Calculated properties

Si-terminated hexagonal MoSi<sub>2</sub>(10-11) with adsorbed SiHCl<sub>3</sub> by rev-vdW-DF2 => d<sub>max</sub>(Cl-Si) within the adsorbate 2.05 Å, r(Si–H) within the adsorbate 1.48 Å
SiH<sub>2</sub>Cl<sub>2</sub> on Co/Si-terminated CoSi(100) with 8.5 preadsorbed Cl atoms/nm², surface cell area 1.17 nm² by rev-vdW-DF2 (remark: the surface itself rearranges; it may split as it lands) => d<sub>max</sub>(Cl-Si) within the adsorbate 2.06 Å, r(Si–H) within the adsorbate 1.48 Å
SiH<sub>2</sub>Cl<sub>2</sub>(ads) on CoSi<sub>2</sub>(111) (Si-term., 6.3 CH<sub>2</sub>CHCH<sub>2</sub>/nm² preadsorbed), surface cell area 1.12 nm² by rev-vdW-DF2 (remark: the surface itself rearranges; the search may have missed a lower arrangement of the layer) => d<sub>max</sub>(Cl-Si) within the adsorbate 2.07 Å, r(Si–H) within the adsorbate 1.48 Å